Computed values

formula & symmetry & functional & heat of formation [eV/atom] \\
\hline
Y2Ag2Ga & Cmmm & MACE-MPA-0 (machine-learned potential) & -0.4 \\
monoclinic GaInSb3Tl & No. 9 & HSE06 hybrid DFT & -0.1 \\